Formula  Theory  Shortest adsorbate-to-substrate O–Ru bond distance [Å]  Shortest adsorbate-to-substrate C–Ru bond distance [Å]  Shortest adsorbate-to-substrate H–Ru bond distance [Å]  Oxygen–carbon bond length in the adsorbate [Å]  max. C-C bond length (adsorbate) [Å]  Carbon–hydrogen bond length in the adsorbate [Å]
cyclo[CH(O)CH2CH2CHCHCH] adsorbed on Ru(10-11)  rev-vdW-DF2  2.08  2.11  2.00  1.44  1.53  1.14